amorphous-phase GeSe, reaction Ge-Se + CH3OH → Ge-OCH3 + H-Se of one molecule with one Ge-Se bond, at one 2.42 Å bond picked as typical, with the attacked Ge bonded to 3 Se and 1 Ge, and the leaving Se to 2 Ge at an angle of 93° to the bond, in the product
functional: r2SCAN+rVV10
remark: a learned potential made the glass; other bonds change too
distance of the departing selenium atom from the attacked germanium atom: 3.65 Å
Ge–O distance (attacked atom to the molecule's O): 1.82 Å
O(molecule)–H(transferred) distance: 4.10 Å
distance between the leaving Se and the transferred H: 1.49 Å